Calculations on an O atom (bonded to 1 Al at 1.81 Å and 2 Hf at 2.16 to 2.33 Å; bonded to the added Al; 1.9 Å into the monoclinic HfO2 from the interface) at an O vacancy with 2 Al in place of 2 Hf beside it (charge 0; 1.3 Å into the monoclinic HfO2 from the interface) in a stack of amorphous SiO<sub>2</sub> with a monoclinic HfO<sub>2</sub>(001) overlayer with PBEsol ΔSCF on HSE06 geometries (remark: atoms' shifts narrowly missed their lab check; one small model of the interface) yield a core-level O 1s binding-energy shift (relative to the mean line inside the monoclinic HfO2 without the defect) of -0.43 eV, an initial-state part of the O 1s shift (relative to the mean line inside the monoclinic HfO2 without the defect) of -0.61 eV and a final-state (screening) part of the O 1s shift (relative to the mean line inside the monoclinic HfO2 without the defect) of 0.18 eV. Calculations on O interstitial in amorphous In-Ga-Zn-O (In:Ga:Zn = 1:1:2) (mean over sites) with DD-PBE0 + transition-state theory with r²SCAN prefactors (remark: a learned potential made the glass; not checked against measurements; it may sooner change its charge at most sites; a lower hop is often missed) yield a log10 of the lowest-barrier hop's rate per second (charge 0, the O-O bond passes to another pair of O, at 100 °C) of -7.1, a log10 of the lowest-barrier hop's rate per second (charge 0, the O-O bond passes to another pair of O, at 250 °C) of -1.3 and a log10 of the lowest-barrier hop's rate per second (charge 0, the O-O bond passes to another pair of O, at 400 °C) of 1.9. With r²SCAN-D4//rev-vdW-DF2, we obtain for solid Ti(C15H39N4Si3)(NHtBu) (C15H39N4Si3 has SMILES C[Si](C)(C)[N-]CCN(CC[N-][Si](C)(C)C)CC[N-][Si](C)(C)C) (molecular crystal, space group Cc, 2 formula units per primitive cell, hypothetical packing copied from the Zr analogue, an ordered model of a disordered crystal) (remark: the same calculation in rev-vdW-DF2 missed its lab check on differences between like compounds) a static sublimation energy (no vibrations) of 118.7 kJ/mol, a sublimation enthalpy at 298 K of 116.1 kJ/mol and a D4 dispersion part of the static sublimation energy of 91.6 kJ/mol. With HSE06, we obtain for Mg at the Al position next to Ca at the Al position in alpha-Al<sub>2</sub>O<sub>3</sub> (charge -1, spin 1/2, about C1 symmetry, nucleus: Al with 6 O at 1.85 to 1.98 Å, 1.85 Å from the atom with the most spin) (remark: the isotropic part lacks core polarization) an isotropic ²⁷Al hyperfine coupling a of -12.2 MHz and an axial ²⁷Al hyperfine coupling b (A∥ = a + 2b) of 1.00 MHz.